First-principles data

formula	space group	system	functional	remark	result	experimental value
3R-niobium(IV) selenide	-	-	vdW-DF3-opt2	-	DOS within ~0.4 eV of E_F 0.737 states/eV per atom	-
ZrAl3-type Pd3In	-	(100) plane strained biaxially by +1%	PET-MAD-S 1.6 (machine-learned potential)	-	strain energy 1.577 meV atom⁻¹; ⟨σ_∥⟩ (tension positive) 1.506 GPa	-
CsLiSO4	F-43m	-	r2SCAN+D4	without LO-TO splitting	highest Γ-point phonon frequency 1129 cm⁻¹	-
B5N4P	#44	-	GFN1-xTB (tight binding)	without LO-TO splitting	highest Γ-point phonon frequency 1081 cm⁻¹	-
γ-indium(II) selenide	-	under 2 GPa pressure	revM06	-	calculated direct gap E_g,dir 2.517 eV	InSe (rhombohedral, R3m) at ambient pressure: smallest direct gap = 1.35 eV
ScAl2CNO	#166	-	AM05	doubtful: the gap is so narrow that the bands may be crossed or inverted	calculated direct gap E_g,dir 0.678 eV	-
Mn2FeIn	#123	-	hybrid DFT (HSE06)	doubtful	average volume per atom 17.0 A^3/atom	-
B8As7P	#156	-	DFT (r2SCAN)	-	conduction-band effective mass 0.31 m_e	-
BeZnSi2Bi4	#82	-	r2SCAN+SOC	-	formation energy 0.29 eV/atom	-
Ni2CuAuSn8	#139	-	PET-OMat-S (machine-learned potential)	-	v_t (polycrystal) 1.325 km s⁻¹; elastic-constant Debye temperature T_D 157.8 K	-
ordered K0.5Na0.5InSi	#99	-	r2SCAN+SOC	-	DOS within ~0.2 eV of E_F 0.165 states/eV per atom	-
InBPSb	#25	-	WC	-	calculated bandgap energy 0.00 eV	-
HfSeTe	#156	under 4.5 GPa pressure	MS2	-	DOS within ~0.2 eV of E_F 0.221 states/eV per atom; mean magnitude of the group velocity on the Fermi surface 4.131 10⁵ m/s	-
Cd6S2Te3Se	#8	-	Stillinger-Weber (force field)	without LO-TO splitting	highest Γ-point phonon frequency 344 cm⁻¹	-
BaCu2In	Pmma	-	DFT (LDA)	-	DOS within ~0.4 eV of E_F 0.586 states/eV per atom	-
ordered Cs2Se0.5Te0.5	#166	-	DFT (r2SCAN)	-	average volume per atom 55.1 A^3/atom	-